hybrid DFT (HSE06) gives tetragonal Ta2Co2Ag (#127) an elastic stiffness coefficient c33 of 422.4 GPa, an elastic stiffness coefficient c44 of 99.76 GPa, an isotropic Poisson ratio (VRH) of 0.298, an aggregate compressional wave velocity V_P of 5.084 km/s, an isotropic aggregate V_S of 2.728 km/s and a θ_D from elastic constants of 371.9 K.
DFT (PBEsol) predicts that InGaO3 II (in the unit cell of InAlO3) has an elastic stiffness coefficient c33 of 347.9 GPa, an elastic stiffness coefficient c44 of 97.74 GPa, an isotropic Poisson ratio (VRH) of 0.350, an aggregate compressional wave velocity V_P of 6.991 km/s, an isotropic aggregate V_S of 3.355 km/s and a θ_D from elastic constants of 506.1 K.
vdW-DF3-opt2 gives Ca2PbI6 (P-31m) an elastic stiffness coefficient c33 of 18.88 GPa, an elastic stiffness coefficient c44 of 6.07 GPa and an isotropic Poisson ratio (VRH) of 0.274.
DFT (r2SCAN) predicts that In4P3Bi (I-42m) has an elastic stiffness coefficient c33 of 82.57 GPa, an elastic stiffness coefficient c44 of 37.74 GPa, an isotropic Poisson ratio (VRH) of 0.288, an aggregate compressional wave velocity V_P of 4.161 km/s, an isotropic aggregate V_S of 2.272 km/s and a θ_D from elastic constants of 247.2 K.
DFT (PBEsol) predicts that tetragonal AgSc2AsSe2 (#119) (in the unit cell of AgIn2AsSe2) has an elastic stiffness coefficient c33 of 57.44 GPa, an elastic stiffness coefficient c44 of 9.07 GPa, an isotropic Poisson ratio (VRH) of 0.426, an aggregate compressional wave velocity V_P of 3.756 km/s, an isotropic aggregate V_S of 1.350 km/s and a θ_D from elastic constants of 151.0 K.
DFT (r2SCAN) gives Hf3TaBi2As2 (P3m1) an elastic stiffness coefficient c33 of 183.9 GPa, an elastic stiffness coefficient c44 of 100.8 GPa, an isotropic Poisson ratio (VRH) of 0.290, an aggregate compressional wave velocity V_P of 4.001 km/s, an isotropic aggregate V_S of 2.177 km/s and a θ_D from elastic constants of 258.4 K.
DFT (PBEsol) predicts that tetragonal Ni6CuAgAl4 (#139) has an elastic stiffness coefficient c33 of 185.5 GPa, an elastic stiffness coefficient c44 of 120.5 GPa, an isotropic Poisson ratio (VRH) of 0.364, an aggregate compressional wave velocity V_P of 5.734 km/s, an isotropic aggregate V_S of 2.652 km/s and a θ_D from elastic constants of 390.0 K.
DFT (PBEsol) predicts that trigonal MgYRh2Sn2 (#164) (in the unit cell of MgYRh2Ge2) has an elastic stiffness coefficient c33 of 186.8 GPa, an elastic stiffness coefficient c44 of 89.23 GPa, an isotropic Poisson ratio (VRH) of 0.332, an aggregate compressional wave velocity V_P of 5.406 km/s, an isotropic aggregate V_S of 2.713 km/s and a θ_D from elastic constants of 352.0 K.
DFT (r2SCAN) predicts that hexagonal Zr3ReAl3Si2 (#189) has an elastic stiffness coefficient c33 of 253.3 GPa, an elastic stiffness coefficient c44 of 103.6 GPa, an isotropic Poisson ratio (VRH) of 0.239, an aggregate compressional wave velocity V_P of 6.330 km/s, an isotropic aggregate V_S of 3.709 km/s and a θ_D from elastic constants of 473.7 K.
hybrid DFT (HSE06) predicts that rhombohedral Rh4PtSi2 (#166) has an elastic stiffness coefficient c33 of 228.3 GPa, an elastic stiffness coefficient c44 of 106.7 GPa, an isotropic Poisson ratio (VRH) of 0.406, an aggregate compressional wave velocity V_P of 5.055 km/s, an isotropic aggregate V_S of 2.010 km/s and a θ_D from elastic constants of 280.6 K.
DFT (r2SCAN) gives rhombohedral Ba2TlVO6 (#148) (in the unit cell of Ba2TlNbO6) an elastic stiffness coefficient c33 of 179.1 GPa, an elastic stiffness coefficient c44 of 47.12 GPa, an isotropic Poisson ratio (VRH) of 0.288, an aggregate compressional wave velocity V_P of 4.881 km/s, an isotropic aggregate V_S of 2.662 km/s and a θ_D from elastic constants of 358.7 K.
GFN1-xTB (tight binding) gives AlB6As7 (R3) an elastic stiffness coefficient c33 of 300.6 GPa, an elastic stiffness coefficient c44 of 88.95 GPa, an isotropic Poisson ratio (VRH) of 0.210, a Vickers hardness H_V from an empirical formula of 14.93 GPa, an aggregate compressional wave velocity V_P of 7.204 km/s and an isotropic aggregate V_S of 4.366 km/s.